Q: What does DFT-PBEsol give for Sn$_3$PtS$_7$Te [R3m, rhombohedral] (ε = +3% along [0001], all other strain components zero) (remark: doubtful: two programs disagree under PBEsol)?
A: The conduction-band effective mass is 1.37 m0.

Q: What does GLLB-SC give for cadmium(II) selenide [R-3m, rhombohedral]?
A: The conduction-band effective mass is 0.12 m0.
As measured, CdSe (P63mc) has an electron mass of 0.13 m_e (mean value).

Task: estimate the rVV10 result for C$_6$H$_{12}$N$_2$Te$_4$ [P-1, triclinic].
Answer: conduction-band effective mass 1.49 m0

Q: What does DFT-PBEsol give for hafnium germanate [I-4m2, tetragonal]?
A: The conduction-band effective mass is 0.51 m0.

Q: What does hybrid DFT (HSE06) give for InSbF6 [R-3] (remark: doubtful: two programs disagree under PBEsol)?
A: The conduction-band effective mass is 0.77 m0.

Task: estimate the r2SCAN+D3(BJ) result for ordered In$_{0.25}$Ga$_{0.75}$S [R3m, rhombohedral].
Answer: conduction-band effective mass 0.21 m0

Q: What does DFT-PBEsol give for ZnAsP [I2$_1$2$_1$2$_1$, orthorhombic]?
A: The conduction-band effective mass is 0.21 m0.

Task: estimate the HLE16 result for Ga4AlAs3Sb2 [Imm2] (at 2 GPa).
Answer: conduction-band effective mass 0.05 m0

Q: What does DFT-PBEsol give for TlLi2BiCl6 [R-3]?
A: The conduction-band effective mass is 0.74 m0.

Task: estimate the LDA+U result for magnesium vanadium oxide (MgVO$_3$) [Cmcm, orthorhombic] ((010) in-plane biaxial strain of -3%, no out-of-plane cell relaxation).
Answer: conduction-band effective mass 2.41 m0

Task: estimate the HSE06+D3(BJ) result for C$_4$Te$_6$ [P2$_1$/c, monoclinic].
Answer: conduction-band effective mass 0.60 m0

Q: What does hybrid DFT (HSE06) give for hafnium orthosilicate [I4$_1$/amd, tetragonal] (ε = +1% along [001], all other strain components zero) (remark: doubtful: two programs disagree under PBEsol)?
A: The conduction-band effective mass is 2.90 m0.

Q: What does DFT-PBEsol give for BaGe$_3$Te$_4$ [Pm, monoclinic] (biaxially strained by +0.75% in the (100) plane)?
A: The conduction-band effective mass is 0.34 m0.

Q: What does rVV10 give for C$_8$H$_{10}$N$_2$ [P2$_1$/c, monoclinic]?
A: The conduction-band effective mass is 1.68 m0.

Task: estimate the DFT (r2SCAN) result for Na$_5$H$_4$F [R-3m, rhombohedral].
Answer: conduction-band effective mass 0.51 m0

Q: What does DFT-PBEsol give for thallium mercury fluoride (TlHgF$_3$) [Pm-3m, cubic]?
A: The conduction-band effective mass is 0.58 m0.